Computed values

With B2GP-PLYP-D3(BJ)//ωB97X-D3(BJ), we obtain for the gas-phase dissociative ionization e⁻ + MnOF → MnF⁺ + O + 2 e⁻ (remark: not checked against measurements) a thermochemical threshold Eth(0 K) of 11.78 eV. With HSE06 on r²SCAN geometries, we obtain for an H atom (of a hydroxyl; nearest O at 0.972 and 2.16 Å; its O has Ga at 1.90 Å (which has 3 O), In at 2.09 Å (6 O)) at interstitial H (charge -1; as a hydroxyl; nearest metals Ga at 2.5 Å, In at 2.6 Å, In at 2.9 Å, Ga at 3.0 Å and In at 3.1 Å) in amorphous In-Ga oxide (In:Ga = 3:1) (remark: such values missed their lab check, which had only other elements; a learned potential made the glass; metals trap two of the electrons, and in HSE06 such forms are almost never as stable as charge +1) a C_Q(²H) of 0.278 MHz and an EFG tensor asymmetry of 0.06.